Computed values

HSE06 run on β-silicon nitride, silicon–nitrogen divacancy (VSi–VN), charge +1, spin 1, on the N site with 3 Si at a mean 1.73 Å, about C1 symmetry, nucleus: Si with 4 N at 1.71 to 1.74 Å, 3.25 Å from the atom with the most spin, mean of 2 alike finished: ∫(ρ↑ − ρ↓) dV over the atom's Voronoi cell = 0.004 electrons, N_s↑ − N_s↓ in the atom's PAW sphere = -0.003 electrons, net p-electron spin within the atom's projector augmented-wave sphere = -0.006 electrons, N_d↑ − N_d↓ in the atom's PAW sphere = 0.009 electrons
r2SCAN on HSE06 geometries run on c-silicon, Fe–B defect pair (Feᵢ–B(Si)), charge 0, spin 3/2, about C3v symmetry, nucleus: Si with 1 B at 2.13 Å, 3 Si at 2.37 to 2.47 Å and 1 Fe at 2.56 Å, 2.56 Å from the atom with the most spin, mean of 3 alike finished: ∫(ρ↑ − ρ↓) dV over the atom's Voronoi cell = 0.012 electrons
HSE06 run on monoclinic hafnia (space group P2₁/c), vacancy–C defect pair (VO–CO), charge +1, spin 1/2, on the O site with 4 Hf at a mean 2.20 Å and the O site with 3 Hf at a mean 2.08 Å, about C1 symmetry, nucleus: Hf with 6 O at 2.05 to 2.28 Å and 1 C at 2.37 Å, 2.37 Å from the atom with the most spin (remark: this charge is never the stable one) finished: ∫(ρ↑ − ρ↓) dV over the atom's Voronoi cell = 0.027 electrons, N_s↑ − N_s↓ in the atom's PAW sphere = 0.001 electrons, net p-electron spin within the atom's projector augmented-wave sphere = 0.003 electrons, N_d↑ − N_d↓ in the atom's PAW sphere = 0.018 electrons
HSE06 run on β-silicon carbide, Si self-interstitial (Siᵢ), 3C polytype, charge +1, spin 1/2, about Cs symmetry, nucleus: Si with 4 C at 1.80 to 1.93 Å and 1 Si at 2.32 Å, 2.32 Å from the atom with the most spin (remark: this charge is never the stable one; the state is in doubt) finished: ∫(ρ↑ − ρ↓) dV over the atom's Voronoi cell = 0.025 electrons, N_s↑ − N_s↓ in the atom's PAW sphere = 0.004 electrons, net p-electron spin within the atom's projector augmented-wave sphere = -0.002 electrons, N_d↑ − N_d↓ in the atom's PAW sphere = 0.011 electrons